Simulation summary

HfCl4 adsorbate on the clean (0001) surface of ruthenium, coverage 0.99 per nm², intact | vdW-DF2 (remark: the same calculation in r2SCAN+rVV10 missed its lab check) | adsorption energy (negative if bound) -1.42 eV
4H-SiC, O interstitial next to a P-for-Si substitution, 4H polytype, charge 0, spin 1/2, on the hexagonal site of Si, about Cs symmetry, nucleus: C with 4 Si at 1.88 to 1.89 Å, 4.43 Å from the atom with the most spin, mean of 2 alike | PBEsol on HSE06 geometries (remark: this charge is never the stable one) | isotropic ¹³C hyperfine coupling a 20.7 MHz | axial ¹³C hyperfine coupling b (A∥ = a + 2b) 0.86 MHz | net spin on the atom (in its Voronoi cell) 0.011 electrons
O-site N dopant in low-density a-InGaZnO4 (5.24 g/cc), at an O site originally bonded to Zn at 2.00 Å, In at 2.04 Å, In at 2.05 Å | HSE06 (remark: a learned potential made the glass; not checked against measurements, and a related check on crystals missed; a single hole may be bound too weakly; one site in one model) | effective correlation energy U -0.26 eV
gas-phase dissociative ionization e⁻ + YCl2(OEt) → YCl2 + OEt⁺ (rearranged) + 2 e⁻ | PBE0-D3(BJ)//ωB97X-D3(BJ) (remark: not checked against measurements) | thermochemical threshold energy at 0 K 11.23 eV
P in place of one Rh atom 0.2 Å below the Al/Rh-terminated RhAl(110) surface, P relaxes off the site | rev-vdW-DF2 (remark: this method missed its lab check on pure metals) | substitution energy (P taken from gaseous PH3 minus 3/2 H2, Rh returned to solid Rh) 1.20 eV | segregation energy (from the like site 4.3 Å deep, negative if this site is favored) -1.96 eV
amorphous multicomponent oxide with In, Ga and Zn cations in a mole ratio of 1:3:6, Ga atom (bonded to 4 O at 1.81 to 1.91 Å), defect-free, quenched sample 4 | r2SCAN (remark: such values missed their lab check; a learned potential made the glass) | quadrupole coupling C_Q of ⁷¹Ga 19.6 MHz | field-gradient asymmetry η 0.86
Nb, r2SCAN structure | r2SCAN + Boltzmann transport with a constant mean free path (remark: not checked against measurements) | transverse orbital magnetoresistance Δρ/ρ (averaged over three axes, with field times mean free path at 100 T nm) 0.18 % | transverse orbital magnetoresistance Δρ/ρ (averaged over three axes, with field times mean free path at 1000 T nm) 9.2 % | longitudinal orbital magnetoresistance Δρ/ρ (averaged over three axes, with field times mean free path at 100 T nm) 0.086 % | longitudinal orbital magnetoresistance Δρ/ρ (averaged over three axes, with field times mean free path at 1000 T nm) 3.0 %
rutile TiO2 with 4 interstitial H and 1 Ti vacancy in 8 formula units, lowest arrangement found, stress-free, space group P1 | r2SCAN+rVV10 (remark: not checked against measurements) | mean bond length of Ti 1.936 Å | shortest bond of Ti 1.759 Å | effective coordination number of Ti 5.5 | largest displacement of Ti from its ideal site 0.22 Å | largest displacement of O from its ideal site 0.19 Å | mean bond length of H 0.990 Å
amorphous Si3N4 with 4.3 NH2 and 4.3 NH per nm², reaction NH2* + MeSO3H → O3SMe* + NH3 (MeSO3H = methanesulfonic acid), 1.16 nm² cell, gas at 10 Pa | transition-state theory on optB88-vdW//r2SCAN+rVV10 (remark: r2SCAN+rVV10 missed its lab check on sticking probabilities; its edge-sharing tetrahedra may be unusually reactive; one patch of a glass that a learned potential made; the slab has a lower form) | log10 of the net rate per site in s⁻¹, ignoring competing reactions (150 °C) 4.4 | log10 of the net rate per site in s⁻¹, ignoring competing reactions (250 °C) 3.9 | log10 of the net rate per site in s⁻¹, ignoring competing reactions (350 °C) 3.2 | log10 of the net rate per site in s⁻¹, ignoring competing reactions (450 °C) 2.7
the reaction Mo(NH2)I2* → MoI2* + NH2* on Mo/N-terminated β-Mo2N(001) | rev-vdW-DF2 (remark: the program warned about an electronic state; the barrier may be far too high, as the path may not begin at the reactant's lowest pose) | Mo-N distance in the transition state (breaking bond) 3.16 Å | magnitude of the transition state's imaginary frequency (rigid slab) 135 cm-1 | net Bader charge on the adsorbate in the transition state -0.88 e | zero-point correction to the forward barrier -0.05 eV
OH/H-terminated Si(100)-(2×1) (one of each per dimer, all OH on the same side of the dimer row), band of the rock of CH3 bonded to N (mixed with the rock of CH3 bonded to C; the lower in wavenumber of 2 such; 4 modes per cell) at the reacting site after the step O-H* + Hf(NEtMe)4 → O-Hf(NEtMe)3* + HNEtMe, 1.2 nm² cell | r2SCAN+rVV10 (remark: the product may have lower forms) | share of the named motion in the band 60 %
gas-phase reaction SiCl(OH)⁻ → Si(OH)⁻ + Cl | ωB97M-V//ωB97X-D3(BJ) (remark: not checked against measurements) | dissociation energy at 0 K 4.75 eV